Crystal & System & Functional & Remark & Formation energy of the initial state from the neutral dangling bond and gas-phase H$_2$ [eV] & ΔE$_{TS}$ vs. DB⁰ + H$_2$(g) [eV] & ΔE of reaction, isolated reactants to isolated products [eV] \\
\hline
O₂Si≡Si• centre near the SiO$_2$/Si(001) interface, model 2 & 0.9 Å into the amorphous SiO2 from interface 1, total charge 0, reaction: Si• + H2 → Si-H + H & RPBE & one path at one site in one model; the same calculation in HSE06 missed its lab check & 0.09 & 1.13 & 1.04 \\